Crystal	Case	Theory	Remark	Result
the reaction CH3OH* + Br* → CH3O* + HBr* on Mo(110)	-	RPBE//rev-vdW-DF2	not checked against measurements	reaction energy (each species adsorbed separately) 1.19 eV
bare Ru(0001)	reaction AlMe3 → C3H8Al* + H* (by C-H scission; AlMe3 = trimethylaluminium) at a full inhibitor layer of bis(dimethylamino)dimethylsilane (bound by SiMe2(NMe2)2 → SiC6H17N2* + ½ H2; 1.9 per nm²), 1.57 nm² cell	rev-vdW-DF2//r2SCAN+rVV10	not checked against measurements; other bonds change too; the inhibitors move aside, over an unknown barrier	reaction energy (from the separated reactants to the adsorbed products) -1.20 eV